First-principles data

| Formula | Symmetry | Functional | DOS within ~0.4 eV of EF [states/eV per atom] |
|---|---|---|---|
| Ge2 Sn1 | Imma | LDA | 0.130 |